With DFT-r2SCAN, we obtain for Li5NCl2 [R-3m] a total magnetic moment per atom of 0.00 μ_B/atom.
With DFT-r2SCAN, we obtain for In₃AlTe₆ [No. 8] a total magnetic moment per atom of 0.00 μ_B/atom.
Calculations on Cs2TeS3 [Cc] with HSEsol yield a total magnetic moment per atom of 0.00 μ_B/atom.
With DFT-PBE, we obtain for bismoclite (BiOCl) [P4/nmm] a total magnetic moment per atom of 0.00 μ_B/atom.
With r2SCAN+U, we obtain for CuCo2F9 [C2] a total magnetic moment per atom of 0.00 μ_B/atom.
Calculations on antifluorite Li₂Se with r2SCANh yield a total magnetic moment per atom of 0.00 μ_B/atom.
With DFT-r2SCAN, we obtain for NaB₂F₇ [No. 1] a total magnetic moment per atom of 0.00 μ_B/atom.
With r2SCAN+D4, we obtain for Cl2·2H2O [C2] a total magnetic moment per atom of 0.00 μ_B/atom.
Calculations on IrVF6 [R-3] with r2SCAN+U (remark: the magnetic order is undecided) yield a total magnetic moment per atom of 0.00 μ_B/atom.
With DFT-r2SCAN, we obtain for LiSi [No. 141] a total magnetic moment per atom of 0.00 μ_B/atom.
Calculations on CrAt₃ [No. 193] with r2SCAN+rVV10 yield a total magnetic moment per atom of 0.00 μ_B/atom.
Calculations on NaCuPdBr6 [R3] with DFT-r2SCAN yield a total magnetic moment per atom of 0.00 μ_B/atom.
Calculations on SrAg₄Sb₂ [No. 166] with DFT-r2SCAN yield a total magnetic moment per atom of 0.00 μ_B/atom.
With r2SCAN+rVV10, we obtain for NdP [Fm-3m] (remark: 4f moments left out) a total magnetic moment per atom of 0.00 μ_B/atom.
Calculations on NbMnRu₂ [No. 225] with DFT-PBE yield a total magnetic moment per atom of 1.02 μ_B/atom.
Calculations on Os₂SiB₂ [No. 194] with DFT-r2SCAN yield a total magnetic moment per atom of 0.00 μ_B/atom.